formula; system; method; remark; result
8-formula-unit SrZrO3 perovskite supercell with 1 Ge substituted for Zr; stress-free, space group P-1, pseudocubic axes a ≤ b ≤ c; r2SCAN+rVV10; not checked against measurements; "lattice constant a 4.062 Å; lattice constant b 4.064 Å; lattice constant c 4.067 Å; volume per formula unit 67.14 Å³; mean bond angle at the anions that join octahedra 159.1 degrees; largest deviation of a cell angle from 90° 0.1 degrees"
bare Ru(0001); C atom (bonded to 3 H and C) of intact adsorbed Si(nPr)(OMe)3, coverage 0.63 per nm²; r2SCAN ΔSCF on r2SCAN+rVV10 geometries; its lab check passed, but had no case like this; core-level C 1s binding energy (from the Fermi level, calibrated to one measured line) 284.51 eV